Computed values

crystal, space group, case, method, remark, "pairing energy (Fermi level at the host's own trapped hole's level, positive means attraction) [eV]"
monoclinic ZrO2, "P21/c, monoclinic", (Sr_Zr–N_O) defect complex, HSE06, N_O–Sr_Zr(+5) may not be converged; the host may rearrange around Sr_Zr(+2), 0.79